First-principles data

| compound | symmetry | case | method | remark | result |
|---|---|---|---|---|---|
| rhombohedral Ba₂Pd₆GaAs | R3̄m | - | PBEsol | - | electronic DOS in a window of about ±0.2 eV centered on the Fermi energy 0.325 states/eV per atom; G_Hill 22.88 GPa; E_Hill 63.40 GPa; C11 142.9 GPa; C12 71.01 GPa; C13 72.79 GPa |
| cubic MgAg₂Zn | Fm3̄m | - | HSE06 | - | electronic DOS in a window of about ±0.2 eV centered on the Fermi energy 0.227 states/eV per atom; average band velocity magnitude at E_F 15.45 10⁵ m/s |
| CoFe2Se4 | C2/m | (010) surface, 5.2 Å film | PBEsol | - | electronic DOS in a window of about ±0.2 eV centered on the Fermi energy 0.806 states/eV per atom; spin polarisation in the vicinity of the Fermi level -31.66 %; highest spin moment of any atom 1.911 μ_B |
| tetragonal Y₅RhPd₄ | P4/mmm | - | TM | - | electronic DOS in a window of about ±0.2 eV centered on the Fermi energy 0.607 states/eV per atom |
| Ca6ZnGa | I4/mmm | (100) surface, 7.8 Å film | r²SCAN | - | electronic DOS in a window of about ±0.2 eV centered on the Fermi energy 0.926 states/eV per atom |
| tetragonal RuSn₂ | I4/mcm | - | HSE06 | - | electronic DOS in a window of about ±0.2 eV centered on the Fermi energy 0.468 states/eV per atom |
| tetragonal MgLa₂Zn | P4/mmm | (110) surface, 8.0 Å film | PBEsol | doubtful | electronic DOS in a window of about ±0.2 eV centered on the Fermi energy 1.075 states/eV per atom |
| tetragonal Sc₂CuGa₂ | P4/mbm | (100) surface, 9.7 Å film | HSE06 | - | electronic DOS in a window of about ±0.2 eV centered on the Fermi energy 0.514 states/eV per atom |
| tetragonal TiCu₈ | I4/mmm | (110) surface, 10.9 Å film | OFR2 | - | electronic DOS in a window of about ±0.2 eV centered on the Fermi energy 0.731 states/eV per atom |
| orthorhombic Nb₆Mo₅Ge | Immm | (001) surface, 20.3 Å film | r2SCAN+SOC | - | electronic DOS in a window of about ±0.2 eV centered on the Fermi energy 0.696 states/eV per atom |
| tetragonal Ti₄IrRh | P4/mmm | (101) surface, 5.8 Å film | r2SCAN+SOC | - | electronic DOS in a window of about ±0.2 eV centered on the Fermi energy 0.978 states/eV per atom |
| orthorhombic La₃Ni₂Ge₂ | Immm | (010) surface, 8.6 Å film | LDA | - | electronic DOS in a window of about ±0.2 eV centered on the Fermi energy 0.824 states/eV per atom |
| cubic NbNiSn | F4̄3m | (110) surface, 6.3 Å film | HSE06 | - | electronic DOS in a window of about ±0.2 eV centered on the Fermi energy 0.475 states/eV per atom |
| Nb2Pt | I4/mcm | (101) surface, 6.0 Å film | HISS | - | electronic DOS in a window of about ±0.2 eV centered on the Fermi energy 0.791 states/eV per atom |
| tetragonal Zr₂PtGe₂ | P4/mbm | - | PBEsol | - | electronic DOS in a window of about ±0.2 eV centered on the Fermi energy 0.504 states/eV per atom |
| NbIr2 | I41/amd | (101) surface, 7.7 Å film | N12 | - | electronic DOS in a window of about ±0.2 eV centered on the Fermi energy 0.815 states/eV per atom |
| orthorhombic Ta₅Sn | Cmmm | (010) surface, 20.5 Å film | r²SCAN | - | electronic DOS in a window of about ±0.2 eV centered on the Fermi energy 0.769 states/eV per atom |
| tetragonal Ta₄Rh | I4/m | (110) surface, 10.1 Å film | r2SCAN+D3(BJ)-ATM | - | electronic DOS in a window of about ±0.2 eV centered on the Fermi energy 1.163 states/eV per atom |
| monoclinic Hf₂NbVN₄ | Cm | (010) surface, 4.7 Å film | r²SCAN | - | electronic DOS in a window of about ±0.2 eV centered on the Fermi energy 0.489 states/eV per atom |
| tetragonal Ir₄Co₅ | I4/mmm | (100) surface, 7.7 Å film | LDA | - | electronic DOS in a window of about ±0.2 eV centered on the Fermi energy 1.495 states/eV per atom; spin polarisation in the vicinity of the Fermi level -9.71 %; highest spin moment of any atom 1.860 μ_B |
| tetragonal ZrPdAg | I4mm | (110) surface, 12.3 Å film | r2SCAN+SOC | - | electronic DOS in a window of about ±0.2 eV centered on the Fermi energy 0.570 states/eV per atom |
| Sc3GaO | P63/mmc | (10-10) surface, 5.3 Å film | HSE06 | doubtful | electronic DOS in a window of about ±0.2 eV centered on the Fermi energy 0.374 states/eV per atom |
| tetragonal VOF | P4₁2₁2 | (001) surface, 7.6 Å film | PBEsol | - | electronic DOS in a window of about ±0.2 eV centered on the Fermi energy 0.411 states/eV per atom; spin polarisation in the vicinity of the Fermi level 100 %; highest spin moment of any atom 1.597 μ_B |
| Hf2Co4Ga3 | C2/m | (010) surface, 4.3 Å film | PBEsol | - | electronic DOS in a window of about ±0.2 eV centered on the Fermi energy 0.719 states/eV per atom; highest spin moment of any atom 0.000 μ_B |